r2SCAN gives an O atom (bonded to 1 In and 2 Ga; 3.14 Å from the defect) at an O vacancy (charge +2; the missing O was bonded to 1 In, 1 Ga and 1 Zn; nearest metals Zn at 2.0 Å, Ga at 2.3 Å, In at 2.5 Å, Ga at 3.1 Å and Ga at 3.3 Å) in non-crystalline InGaZnO4 (remark: such values missed their lab check; a learned potential made the glass) a ¹⁷O QCC (C_Q) of 5.60 MHz and an EFG asymmetry parameter η of 0.42.